{"compound": "Si(111) whose top-layer Si atoms each carry one Cl", "system": "etch step (*Si)2SiCl2 + H(g) → (*Si)SiHCl2 + *Si• (H• breaking the Si-Si back bond; once the site has reacted with 1 Cl2), 1.15 nm² slab cell", "method": "r2SCAN+rVV10", "remark": "an adsorbed atom starts beneath the surface; includes the strain of a crowded layer", "Si-H separation at the saddle point (bond formed in the reaction) [Å]": 2.69, "Si-Si interatomic distance at the saddle point, a bond the reaction breaks [Å]": 2.43, "ν_imag of the transition state (lower bound) [1/cm]": 273}
{"compound": "α-Al2O3 (surface orientation (1-102), no adsorbates)", "system": "ordered monolayer of the sulfonic acid C8H18O3S (R-SO3H → RSO3* + H*, R = octyl, H* on a surface anion)", "method": "BEEF-vdW on rev-vdW-DF2 geometries", "remark": "this kind of calculation missed its lab check", "preferred areal density based on per-molecule energy (2.74 versus 4.11) [molecules/nm²]": 2.74}
{"compound": "freestanding (111)-oriented HfO2 thin film 6 cation layers thick, cut from the ferroelectric orthorhombic Pca2_1 phase", "system": "polar c axis, 1 OH⁻ and 1 H⁺ on the positive and negative faces respectively, doping 2 Al_Hf and 1 O vacancy per 45 Å², dopants in the slab center", "method": "r2SCAN on r2SCAN+rVV10 geometries", "remark": "not checked against measurements; the doped film is only metastable", "energy of solution with corundum consumed and monoclinic HfO2 released [eV per Al]": 1.391}
{"compound": "α-cristobalite SiO2(101) with 4.9 single silanols per nm²", "system": "band of the bend of NH bonded to N and Ru (the lower in wavenumber of 2 such; one mode per cell) at the reacting site after the step O-Ru(EtCp)* + N2H4 → O-Ru(NHNH2)* + EtCpH (earlier: Ru(EtCp)(dmpd) binds at O-H and loses dmpd as Hdmpd; dmpd = 2,4-dimethylpentadienyl), 1.6 nm² cell", "method": "PBEsol", "remark": "such values missed their lab check in r2SCAN+rVV10; the product may have lower forms", "harmonic wavenumber [1/cm]": 769}
{"compound": "ruthenium", "space_group": "P63/mmc", "system": "cleavage through a sheet of In on Ru sites in the (0001) plane, Γ_In = 3.95 nm⁻² (1 per 4 primitive 2D cells), cell charge q = 0, cleavage between atomic planes spaced by 2.13 Å, pre-cleavage state with In in the host", "method": "r2SCAN", "remark": "r2SCAN probably overstates the clean faces' magnetism", "Bader charge on In [e]": 0.66, "shortest In-Ru interatomic distance [Å]": 2.704, "out-of-plane expansion at the sheet [Å]": 0.11}
{"compound": "amorphous In-Ga-Zn oxide (In:Ga:Zn = 5:1:6)", "system": "O atom (bonded to 2 In and 2 Zn; 2.41 Å from the defect) at interstitial H (charge -1; as H on metal; nearest metals Zn at 1.6 Å, Zn at 1.9 Å, In at 2.0 Å, Zn at 2.2 Å and In at 3.4 Å)", "method": "LAK on r2SCAN geometries", "remark": "such values missed their lab check; a learned potential made the glass; usually not the lowest form at this charge", "electric quadrupole coupling constant C_Q of the O-17 nucleus [MHz]": 2.24}
{"compound": "Ru1 Ti1", "space_group": "Pm-3m", "system": "Rh dopant on a Ti site (Rh_Ti)", "method": "optB86b-vdW on r2SCAN geometries", "remark": "not checked against measurements", "defect formation energy of dissolved Rh, chemical potentials fixed by bulk Rh and bulk Ti [eV]": 2.40}
{"compound": "gaseous MoO2Cl(OMe)", "system": "name: chloro(methoxo)dioxomolybdenum", "method": "G0W0@ωB97X-D3(BJ)//ωB97X-D3(BJ)", "remark": "not checked against measurements", "vertical ionization energy from occupied level 13 (counted from the HOMO, degenerate levels as one) [eV]": 28.5, "vertical ionization energy from occupied level 14 (counted from the HOMO, degenerate levels as one) [eV]": 31.6}
{"compound": "monolayer H-MoSTe (Te-Mo-S from bottom to top) on monolayer MoSe2 with AbA CaC stacking", "system": "stacking sequence read from the bottom up, capital letters denote anions, lattice-matched by strain", "method": "optB86b-vdW", "remark": "not checked against measurements", "valence band edge referenced to the upper vacuum level [eV]": -6.118, "conduction band edge with respect to the vacuum level above the slab [eV]": -5.334}
{"compound": "pre-reactive complex for gas-phase ligand exchange between WBr5 and SiH3N(CH3)2 to give W(N(CH3)2)Br4 and SiH3Br", "system": "multiplicity = 2", "method": "ωB97X-D3(BJ)", "entropy with respect to the infinitely separated reactants (298 K, 1 bar) [J/(mol K)]": -207.1, "Hirshfeld charge of the first reactant fragment [e]": -0.14, "spin density summed over the first reactant's atoms": 0.98}
{"compound": "interfacial N dangling bond backed by two Al and one Ga, with F added, in SiO2 on the polar faces of Al0.25Ga0.75N", "system": "N-face Al0.25Ga0.75N(000-1)/SiO2, interface no. 2, 1.0 Å on the Al0.25Ga0.75N side", "method": "HSE06", "remark": "one site in one model; shallow levels aren't counted; a lower structure may be missing; the passivant doesn't stay bonded at the defect; the defect moves or rebonds away from this site", "energetically favoured charge state with E_F at the top of the Al0.25Ga0.75N valence band [e]": 0.00, "lowest-energy charge state with the Fermi level at the Al0.25Ga0.75N CBM [e]": -2}
{"compound": "tetragonal strontium titanate", "space_group": "I4/mcm", "system": "Au dopant on a Ti site (Au_Ti), charge 0, spin 1/2, about C1 symmetry, nucleus: O with 1 Ti at 1.95 Å, 1 Au at 1.99 Å and 3 Sr at 2.63 to 2.81 Å, 1.99 Å from the atom with the most spin", "method": "HSE06", "remark": "this charge is never the stable one; some of the distortion may be the host's own", "smallest-magnitude principal value of the ¹⁷O hyperfine tensor [MHz]": -9.36, "principal component of A(¹⁷O) with the second-largest magnitude [MHz]": -9.39, "largest-magnitude principal value of the ¹⁷O hyperfine tensor [MHz]": -23.2, "core contribution to the ¹⁷O Fermi contact term [MHz]": 3.29}
{"compound": "aluminum nitride", "system": "complex of a Be dopant on an Al site and a N monovacancy (Be_Al–V_N), charge +1, spin 1/2, about Cs symmetry, nucleus: Al with 4 N at 1.88 to 1.91 Å, 3.0 Å from the atom with the most spin, mean of 2 alike", "method": "HSE06", "remark": "the isotropic part lacks core polarization", "²⁷Al principal hyperfine constant A_ii (smallest in magnitude) [MHz]": 9.21, "intermediate-magnitude principal component of A(²⁷Al) [MHz]": 9.30, "largest-magnitude principal value of the ²⁷Al hyperfine tensor [MHz]": 11.8}
{"compound": "a-In-Zn-O (cation ratio In:Zn = 1:2)", "system": "H atom (of a hydroxyl; nearest O at 0.984 and 1.75 Å; its O has Zn at 1.92 Å (which has 4 O), In at 2.14 Å (4 O)) at interstitial H (charge -1; as a hydroxyl; nearest metals Zn at 2.4 Å, Zn at 2.4 Å, In at 2.6 Å, In at 2.7 Å and Zn at 2.7 Å)", "method": "HSE06 on r2SCAN geometries", "remark": "such values missed their lab check, which had only other elements; a learned potential made the glass; it may ionize in a larger cell; metals trap two of the electrons, and in HSE06 such forms are almost never as stable as charge +1; includes a lasting rearrangement of the glass", "²H quadrupole coupling constant C_Q [MHz]": 0.231, "η_Q": 0.07}
{"compound": "disilicon dinitride oxide", "space_group": "Cmc21", "system": "P dopant on a Si site (P_Si), M_tot = 1 μ_B at q = -2, M_tot = 0 μ_B at q = -3, metastable state at q = -2", "method": "HSE06 + one-dimensional multiphonon theory", "remark": "it has rearranged away from the named sites; one charge is never the lowest (negative U); other routes probably dominate; the repulsion is overstated; such values missed their lab check badly, and real capture can be far faster", "σ_n (direct multiphonon, 300 K, q = -2) [cm²]": 6.5e-23, "σ_n (direct multiphonon, 150 K, q = -2) [cm²]": 1.1e-24, "σ_n (direct multiphonon, 450 K, q = -2) [cm²]": 4.1e-22, "electron capture coefficient C_n at 300 K by direct multiphonon capture, initial charge state -2 [cm³/s]": 1.1e-15, "E_σ for electron capture near 300 K, initial charge state q = -2 [eV]": 0.13}
{"compound": "reaction AlH(CH3)2* → Al(CH3)2* + H* on Al-terminated RuAl(100) precovered with 2.5 acac per nm²", "system": "1.61 nm² cell, acac: acetylacetonate", "method": "r2SCAN+rVV10//rev-vdW-DF2", "remark": "the same calculation in rev-vdW-DF2 missed its lab check on clean surfaces' barriers; the barrier may be too high, as the path starts above the reactants' lowest state; the layer rearranges into a higher form than its reference, and a lower one may exist; the clean surface's cell may differ in width", "change in apparent activation energy relative to the clean surface, both measured from the gas phase [eV]": 0.82}
{"compound": "the gas-phase protolysis Rh(MeCp)(chd) + HCOOH → Rh(HCOO)(chd) + MeCpH", "system": "MeCpH: 1-methylcyclopentadiene, chd: 1,3-cyclohexadiene", "method": "transition-state theory with Eckart tunneling on PBE0-D3(BJ)//ωB97X-D3(BJ)", "remark": "the same calculation in ωB97M-V missed its lab check on rates", "log10 of the high-pressure-limit rate constant (cm³ molecule⁻¹ s⁻¹) at 100 °C": -29.7, "log10 of the high-pressure-limit rate constant (cm³ molecule⁻¹ s⁻¹) at 200 °C": -26.6, "log10 of the high-pressure-limit rate constant (cm³ molecule⁻¹ s⁻¹) at 300 °C": -24.5, "log10 of the high-pressure-limit rate constant (cm³ molecule⁻¹ s⁻¹) at 400 °C": -23.1}
{"compound": "anatase titanium dioxide", "system": "migration of the He interstitial, path: the lowest for long-range travel, charge 0", "method": "PBEsol", "remark": "not checked against measurements", "lowest principal value of the migration dipole tensor, P_saddle − ⟨P_ground⟩ with the ground state averaged over its orientations (positive when it dilates the lattice) [eV]": -1.2, "middle principal value of the elastic dipole difference between the transition state and the orientational average of the ground state, positive for expansion [eV]": 2.1, "maximum eigenvalue of the elastic dipole difference P_saddle − ⟨P_gs⟩, with ⟨ ⟩ the average over orientations (positive = expansive) [eV]": 2.2}
{"compound": "amorphous phase of In-Ga-Zn-O with 4:1:1 cation stoichiometry", "system": "Ga atom (with a share of the trapped electrons; neighbours O at 1.82, 1.84 and 1.95 Å; nearest metal In at 2.60 Å; 1.47 Å from the defect) at an O vacancy with one H 3.2 Å away (charge -1; as H on metal; the missing O was bonded to 2 In, 1 Ga and 1 Zn; the metals nearest to the vacant site are Ga at 1.5 Å, In at 1.9 Å, In at 2.1 Å, Ga at 3.7 Å and In at 3.8 Å)", "method": "HSE06 ΔSCF on r2SCAN geometries", "remark": "not checked against measurements; a learned potential made the glass; it may ionize in a larger cell; metals trap two of the electrons, and in HSE06 such forms are almost never as stable as charge +1; includes a lasting rearrangement of the glass; without the cell's charged background, about 0.2 eV higher per unit of positive charge", "core-electron binding energy shift ΔCEBE of Ga 2p from the Ga mean in the defect-free film [eV]": -0.48}
{"compound": "nickel disilicide", "system": "open step along [11-2] on the (111) surface, fluorite, unreconstructed, terraces ending in a complete Si-Ni-Si layer, single-layer-high step, vicinal (597), 13.3 Å terraces, second-lowest-energy step-edge termination (PBEsol, midway chemical potentials), lowest-coordinated atom Si with 5 neighbours, 1 excess Si per period relative to bulk and terraces, averaged over Si atoms with 8 neighbours within 2.80 Å", "method": "PBEsol", "displacement Δz from the ideal bulk site along the outward normal of the vicinal surface [Å]": 0.14, "average bond length change relative to bulk [%]": 0.5}
{"compound": "the reaction Ti(CH3CH(CH3)O)3* → TiO(CH3CH(CH3)O)2* + CH3CHCH3* on N/Ti-terminated TiN(100)", "method": "harmonic transition-state theory on RPBE//rev-vdW-DF2", "lg(k_fwd/s⁻¹) at 200 °C": 2.2, "lg(k_fwd/s⁻¹) at 300 °C": 4.1, "lg(k_fwd/s⁻¹) at 400 °C": 5.4, "log10 of the backward rate constant in site⁻¹ s⁻¹ at 300 °C and unit coverages": -0.2}
{"compound": "protonolysis reaction Ga(CH3)3(g) + CH3CH2OH(g) → Ga(CH3CH2O)(CH3)2(g) + CH4(g)", "method": "transition-state theory with Eckart tunneling on PW6B95-D3(BJ)//ωB97X-D3(BJ)", "remark": "the same calculation in ωB97M-V missed its lab check on rates", "log10 of the high-pressure-limit rate constant (cm³ molecule⁻¹ s⁻¹) at 100 °C": -19.3, "log10 of the high-pressure-limit rate constant (cm³ molecule⁻¹ s⁻¹) at 200 °C": -18.3, "log10 of the high-pressure-limit rate constant (cm³ molecule⁻¹ s⁻¹) at 300 °C": -17.7, "log10 of the high-pressure-limit rate constant (cm³ molecule⁻¹ s⁻¹) at 400 °C": -17.2}
{"compound": "aqueous cleavage of the Si-O bond of Si-OH at a bridgehead of the cage Si(OSiH2O)3SiH (a cluster model of SiO2) by water", "system": "microsolvated by 3 additional waters, in pure water, associative channel", "method": "ωB97M-V/SMD//B3LYP-D4", "remark": "this method missed its lab check; in ωB97M-V/SMD it lies below a neighboring minimum, so is no barrier from that side", "G(TS1) − G(separated reactants) for Si–O formation at 25 °C [kJ mol⁻¹]": 47.1, "free energy of the second transition state (2 hydrogen transfers) with respect to the isolated reactants at 25 °C [kJ mol⁻¹]": 83.8, "G(TS3, 2 H transfers) − ΣG(isolated reactants) at 25 °C [kJ mol⁻¹]": 83.6}
{"compound": "diffusion of Nb along the fcc Rh Σ5 (310)[001] symmetric tilt GB", "method": "RPBE", "remark": "the same calculation in r2SCAN missed its lab check", "E(substitutional Nb) − E(most stable Nb state there) [eV]": 0.00, "energy of the Nb_Rh–V_Rh pair relative to the most stable Nb state there [eV]": 1.21, "relative energy of the Nb interstitial or interstitialcy, referenced to the most stable Nb state there [eV]": 0.92}
{"compound": "titanium carbide", "space_group": "Fm-3m", "system": "dissolved Be, Δμ_i ≤ 0 and vacancy E_f ≥ 0 as the only bounds on the rich limits, no limits from other compounds", "method": "optB86b-vdW on r2SCAN geometries", "remark": "not checked against measurements", "equilibrium interstitial diffusion activation energy Q in the Ti-rich limit, measured from its lowest-energy site [eV]": 2.39, "equilibrium interstitial diffusion activation energy Q in the C-rich limit, measured from its lowest-energy site [eV]": 2.00}
{"compound": "gaseous SiBrF3", "method": "ωB97X-D3(BJ)", "electric dipole moment [D]": 0.78}
{"compound": "intermediate of the gas-phase ligand exchange Ta(N(CH3)2)5 + BH3 → TaH(N(CH3)2)4 + BH2N(CH3)2", "system": "spin multiplicity 1, containing both the breaking and the forming bonds", "method": "ωB97X-D3(BJ)", "B–N separation for the bond created by the reaction [Å]": 1.57, "Mayer bond order (MBO) of the B–N bond created during the reaction": 0.72}
{"compound": "monoclinic zirconia", "space_group": "P21/c", "system": "Sb dopant on a Zr site (Sb_Zr), defect charge +1, conc. 1E20 cm-3, w/o free-carrier scattering, directional avg.", "method": "HSE06 (partly with r2SCAN force constants) + T-matrix and Boltzmann transport", "remark": "the same calculation in r2SCAN missed its lab check on dopants that give free carriers; the defect's scattering is probably a little low; the host's anharmonic force constants fit less well than usual", "reduction in lattice thermal conductivity at 300 K [%]": 12, "additional thermal resistivity at 300 K [m K/kW]": 13}
{"compound": "clean (100) surface of MgO", "system": "C atom (bonded to 3 F and C; C-F 1.33 to 1.37 Å, C-C 1.53 Å) of intact adsorbed hexafluoroacetylacetone (enol), coverage 0.71 × 10¹⁴ cm⁻²", "method": "r2SCAN+rVV10", "remark": "at best metastable, as a reacted form is lower; a bond of the surface opens", "height z (z = 0 at the top heavy atom of the adsorbate-free surface) [Å]": 3.3}
{"compound": "cobalt", "space_group": "Fm-3m", "system": "tensile loading in the [111] direction, uniaxial stress state", "method": "PBEsol", "remark": "past the first instability in PBEsol", "E_strain at tensile strain ε = 27.5% [meV/atom]": 519.8, "E_strain at tensile strain ε = 30% [meV/atom]": 582.3, "E_strain at tensile strain ε = 32.5% [meV/atom]": 643.8}
{"compound": "bare Cu(100)", "system": "O atom (bonded to C, and to Cu of the surface; accepting an H bond from O) of intact adsorbed hexafluoroacetylacetone (enol), coverage 0.99 per nm²", "method": "r2SCAN on r2SCAN+rVV10 geometries", "Bader charge on O in the ground state [e]": -1.18, "net Bader charge of the core-ionized oxygen atom, core-hole charge included [e]": -0.74, "number of electrons gained by the adsorbate on core-hole formation from Bader analysis, which overestimates the charge transfer": 0.64}
{"compound": "the gas-phase ligand exchange SiH3I + AlH3 → SiH4 + AlH2I", "method": "PBE0-D3(BJ)//ωB97X-D3(BJ)", "remark": "not checked against measurements", "activation enthalpy at 298 K relative to the separated reactants on the singlet surface [kJ mol⁻¹]": -8.4}